Within r2SCAN on HSE06 geometries, F on O's site next to Y on Hf's site in HfO2 in Pca21 (charge -1, spin 1/2, on the O site with 3 Hf at a mean 2.10 Å, about C1 symmetry, nucleus: Hf with 7 O at 2.04 to 2.27 Å, 5.75 Å from the atom with the most spin) (remark: hardly checked against measurements for such a metal; this charge is never the stable one; the electron may be partly the host's own; the orbital term is left out, and may be large; the isotropic part lacks core polarization) is found to have an isotropic component of the ¹⁷⁷Hf hyperfine tensor of 14.1 MHz and an axial part (A∥ − A<sub>iso</sub>)/2 of the ¹⁷⁷Hf hyperfine tensor of 0.36 MHz.